Simulation summary

| crystal | symmetry | system | method | remark | ¹⁷O A-tensor eigenvalue of smallest magnitude [MHz] | principal component of A(¹⁷O) with the second-largest magnitude [MHz] | principal component of A(¹⁷O) with the largest absolute value [MHz] | core spin-polarisation contribution to A_iso(¹⁷O) [MHz] |
|---|---|---|---|---|---|---|---|---|
| monoclinic HfO₂ | P2₁/c, #14 | Al at the Hf position next to a Li interstitial defect, charge +1, spin 1/2, about C1 symmetry, nucleus: O with 3 Hf at 2.05 to 2.12 Å, 4.93 Å from the atom with the most spin | HSE06 | - | -0.27 | -0.36 | -7.45 | 1.82 |
| alpha-Al₂O₃ | - | Ru interstitial defect, charge +1, spin 1/2, about Ci symmetry, nucleus: O with 4 Al at 1.89 to 2.13 Å and 1 Ru at 2.08 Å, 2.08 Å from the atom with the most spin, mean of 4 alike | HSE06 | - | -3.84 | -4.07 | -8.62 | 0.15 |
| rock salt MgO | - | Li at the Mg position next to Na at the Mg position, charge 0, spin 1, about C2v symmetry, nucleus: O with 5 Mg at 2.07 to 2.13 Å and 1 Li at 2.11 Å, 3.02 Å from the atom with the most spin, mean of 2 alike | HSE06 | HSE06, which gave the structure, may spread the hole too far | -0.43 | 2.23 | -16.5 | 5.88 |
| beta-Ga2O3 | C2/m | Al on Ga's site next to Fe on Ga's site, charge 0, spin 5/2, on the Ga site with 6 O at a mean 2.00 Å and the Ga site with 6 O at a mean 2.00 Å, about C1 symmetry, nucleus: O with 1 Ga at 1.84 Å, 1 Al at 1.89 Å and 1 Fe at 1.96 Å, 1.96 Å from the atom with the most spin | HSE06 | - | -8.88 | -11.7 | -18.1 | 3.70 |
| wurtzite ZnO | P63mc | Ir on Zn's site, charge 0, spin 3/2, about C3v symmetry, nucleus: O with 4 Zn at 1.97 to 1.98 Å, 3.31 Å from the atom with the most spin | HSE06 | - | -1.40 | -1.40 | -2.73 | 0.10 |
| quartz-type GeO₂ | - | Al at the Ge position next to F at the O position, charge +1, spin 1/2, about C1 symmetry, nucleus: O with 1 Al at 1.68 Å and 1 Ge at 1.73 Å, 2.77 Å from the atom with the most spin | HSE06 | HSE06, which gave the structure, may spread the hole too far | 7.33 | 7.45 | -24.8 | 9.00 |